First-principles data

rev-vdW-DF2 gives the reaction Ru(MeCp)2* + O* → Ru(cyclo[C(CH2)CHCHCHCH])(MeCp)* + OH* on Ru(0001) a length of the breaking C-H bond in the transition state of 1.40 Å, a forming H-O bond distance at the TS of 1.38 Å, a transition-state imaginary-mode wavenumber with immobile slab atoms, sign dropped of 1406 cm-1, a net Bader charge on the adsorbate in the activated complex of -0.73 e and a ZPE(TS) − ZPE(reactant state) of -0.15 eV.